Computed values

cubic diamond (C), Be substitutional next to a C self-interstitial, charge -1, spin 1/2, about C1 symmetry, nucleus: Be with 5 C at 1.59 to 1.82 Å, part of the defect, 1.59 Å from the atom with the most spin by HSE06 (remark: this charge is never the stable one) => principal ⁹Be hyperfine coupling smallest in magnitude 1.05 MHz, middle in absolute value of the three ⁹Be principal hyperfine couplings 3.18 MHz, ⁹Be hyperfine tensor principal value of greatest absolute size 4.86 MHz
h-BN (P63/mmc), Be on B's site next to N on B's site, at the measured lattice, charge 0, spin 1/2, about Cs symmetry, nucleus: Be with 3 N at 1.53 to 1.59 Å, part of the defect, 2.55 Å from the atom with the most spin by HSE06 => principal ⁹Be hyperfine coupling smallest in magnitude 0.09 MHz, middle in absolute value of the three ⁹Be principal hyperfine couplings 1.51 MHz, ⁹Be hyperfine tensor principal value of greatest absolute size 1.69 MHz